* Ga2AlSb3 (P63mc), neutral Sb vacancy (next to 3 Al and 1 Ga), 36-atom cell: r2SCAN0 theoretical widest gap near the Fermi level 0.639 eV, theoretical gap between filled and empty levels 0.639 eV, largest spin moment on one atom 0.232 μB
* CaCuAs (I41md), (110) surface, 5.8 Å film: HSE06 hybrid DFT theoretical smallest direct gap 1.134 eV
* orthorhombic NiSi2P3 (100) surface (Imm2, orthorhombic), 3.5 Å thick film: r2SCAN+rVV10 (remark: doubtful: it includes the strain energy of another functional's geometry) surface energy 0.98 J/m2
* tetragonal TiCu8 (I4/mmm, tetragonal), Ag_{Cu} defect (next to 10 Cu and 2 Ti), 1 in every 24 substituted: GGA-PBEsol substitution energy 0.46 eV
* tetragonal Fe4CoAl5 (P4/mmm, tetragonal), neutral O_{i} defect, 40-atom host supercell: r2SCAN+rVV10 (remark: doubtful) density of states within about 0.4 eV of the Fermi level 0.504 states/eV per atom, spin polarisation near the Fermi level -50.88 %, net spin moment of the cell 16.1 μB, largest spin moment on one atom 2.210 μB
* triclinic In6GaP4As3 (P1, triclinic): optB88-vdW theoretical gap between filled and empty levels 0.047 eV
* monoclinic Nb4SnAuC2 (C2/m, monoclinic): PET-OMat-S (machine-learned potential) bulk modulus 166 GPa
* tetragonal YFe2GeP (I4mm, tetragonal), neutral V_{Y} defect, 25-atom host supercell: vdW-DF-cx (remark: doubtful: the average over energy may be far from the value at the Fermi level itself, and can even change the other way) density of states within about 0.4 eV of the Fermi level 0.766 states/eV per atom
* NiAs-type barium oxide (P63/mmc, hexagonal): HSEsol theoretical band gap 3.73 eV [measured: BaO (rocksalt, Fm-3m): band gap = 4.0 eV]
* ZnNi2Se4 (I41/amd): vdW-DF3-opt2 density of states within about 0.4 eV of the Fermi level 0.618 states/eV per atom
* Mg7Au2In (I4/mmm), neutral Mg-on-Au antisite, 50-atom cell, from the pure elements: PET-OMat-S (machine-learned potential) formation energy 2.31 eV
* trigonal Zr6N6TeS2 (P-31m, trigonal): HISS theoretical band gap 1.47 eV